DFT results

- CrNbN (P4/nmm), [100]–[001] shear strain: +4.5%: DFT-r2SCAN electronic DOS in a window of about ±0.2 eV centered on the Fermi energy 0.370 states/eV per atom, E(ε) − E(0) 9.277 meV per atom, shearing stress 5.921 GPa
- Pb$_{4}$CdSSe$_{4}$ (I$\bar{4}$m2), same cell size and shape as CdHg$_{4}$SSe$_{4}$: vdW-DF-cx electronic DOS in a window of about ±0.2 eV centered on the Fermi energy 0.117 states/eV per atom
- Ni$_{2}$Re (Cmcm): mBEEF electronic DOS in a window of about ±0.2 eV centered on the Fermi energy 0.675 states/eV per atom
- ordered W$_{0.5}$Mo$_{0.5}$Ru (Pmmm): DFT-r2SCAN electronic DOS in a window of about ±0.2 eV centered on the Fermi energy 0.997 states/eV per atom, avg. Fermi velocity v$_{F}$ 5.130 10⁵ m/s, direction-averaged ω$_{p}$ 8.697 eV, orientation-averaged ρλ product 4.506 10⁻¹⁶ Ω m²
- WZrS$_{2}$Te$_{2}$ (P3m1): r2SCAN+rVV10 electronic DOS in a window of about ±0.2 eV centered on the Fermi energy 0.301 states/eV per atom
- CdVPd2 (P4/mmm): optB86b-vdW electronic DOS in a window of about ±0.2 eV centered on the Fermi energy 0.754 states/eV per atom, avg. Fermi velocity v$_{F}$ 3.897 10⁵ m/s
- Al$_{3}$Cu$_{3}$NbMo (P4mm): DFT-PBEsol electronic DOS in a window of about ±0.2 eV centered on the Fermi energy 0.654 states/eV per atom, G$_{Hill}$ 66.16 GPa, Hill Young's modulus E$_{H}$ 173.4 GPa, elastic constant C$_{11}$ 203.2 GPa, elastic constant C$_{12}$ 147.7 GPa, elastic constant C$_{13}$ 115.4 GPa
- Al$_{5}$P$_{3}$BiSb (R3m): r2SCAN+rVV10 electronic DOS in a window of about ±0.2 eV centered on the Fermi energy 0.052 states/eV per atom
- MnTa$_{3}$ (Cmmm): DFT-HSE06 electronic DOS in a window of about ±0.2 eV centered on the Fermi energy 0.572 states/eV per atom, avg. Fermi velocity v$_{F}$ 6.332 10⁵ m/s
- AlTaZrC (P$\bar{3}$m1): revTPSS electronic DOS in a window of about ±0.2 eV centered on the Fermi energy 0.332 states/eV per atom, E − E(P63mc) 38.36 meV per atom
- V3Re (Fm-3m): MS2 electronic DOS in a window of about ±0.2 eV centered on the Fermi energy 0.983 states/eV per atom, avg. Fermi velocity v$_{F}$ 4.544 10⁵ m/s
- CoPtO$_{2}$ (R$\bar{3}$m), [0001]–[11$\bar{2}$0] shear strain: +1.5%: DFT-HSE06 electronic DOS in a window of about ±0.2 eV centered on the Fermi energy 0.063 states/eV per atom, E(ε) − E(0) 0.649 meV per atom, shearing stress 1.363 GPa
- Sr2PdCu (R3m), -3% biaxial strain in the (11-20) plane: r2SCAN+SOC electronic DOS in a window of about ±0.2 eV centered on the Fermi energy 0.636 states/eV per atom, avg. Fermi velocity v$_{F}$ 4.798 10⁵ m/s, E(ε) − E(0) 8.834 meV per atom, avg. in-plane stress (+ = tension) -1.522 GPa
- Co$_{4}$Mn$_{3}$Ge (I4/mmm), (100)-plane biaxial strain: +0.8%: DFT-r2SCAN electronic DOS in a window of about ±0.2 eV centered on the Fermi energy 0.608 states/eV per atom, spin polarization near the Fermi level 78.24 %, largest atomic spin magnetic moment 3.164 Bohr magnetons, E(ε) − E(0) 1.922 meV per atom, avg. in-plane stress (+ = tension) 3.184 GPa
- Sn2GeSi (P3m1): DFT-HSE06 electronic DOS in a window of about ±0.2 eV centered on the Fermi energy 0.102 states/eV per atom
- PtV (Pm$\bar{3}$m), same cell size and shape as VRu: LDA+SOC (remark: doubtful) electronic DOS in a window of about ±0.2 eV centered on the Fermi energy 2.005 states/eV per atom
- Zn$_{2}$YGe (P4/mmm), (001)-plane biaxial strain: +0.8%: DFT-HSE06 electronic DOS in a window of about ±0.2 eV centered on the Fermi energy 0.235 states/eV per atom, avg. Fermi velocity v$_{F}$ 10.71 10⁵ m/s, E(ε) − E(0) 1.453 meV per atom, avg. in-plane stress (+ = tension) 1.499 GPa
- Pb2NH (P-3m1): vdW-DF2 electronic DOS in a window of about ±0.2 eV centered on the Fermi energy 0.202 states/eV per atom, avg. Fermi velocity v$_{F}$ 5.126 10⁵ m/s, G$_{Hill}$ 9.18 GPa, Hill Young's modulus E$_{H}$ 25.64 GPa, elastic constant C$_{11}$ 68.84 GPa, elastic constant C$_{12}$ 46.64 GPa
- PdAu4Sn (C2/m), +2.25% biaxial strain in the (010) plane: DFT-PBEsol electronic DOS in a window of about ±0.2 eV centered on the Fermi energy 0.348 states/eV per atom, E(ε) − E(0) 4.467 meV per atom, avg. in-plane stress (+ = tension) 1.667 GPa
- ordered Mg$_{0.6}$Hg$_{0.4}$O (C2/m): vdW-DF3-opt2 electronic DOS in a window of about ±0.2 eV centered on the Fermi energy 0.128 states/eV per atom
- NiLaCa$_{2}$Sr (P4/mmm): vdW-DF electronic DOS in a window of about ±0.2 eV centered on the Fermi energy 0.762 states/eV per atom
- NiGe (P4/nmm): DFT-HSE06 electronic DOS in a window of about ±0.2 eV centered on the Fermi energy 0.233 states/eV per atom, avg. Fermi velocity v$_{F}$ 8.026 10⁵ m/s
- Ni2CuIn (I4/mmm): DFT (LDA) electronic DOS in a window of about ±0.2 eV centered on the Fermi energy 0.346 states/eV per atom, avg. Fermi velocity v$_{F}$ 7.006 10⁵ m/s
- In$_{5}$Ag (P4/mmm): optB88-vdW electronic DOS in a window of about ±0.2 eV centered on the Fermi energy 0.448 states/eV per atom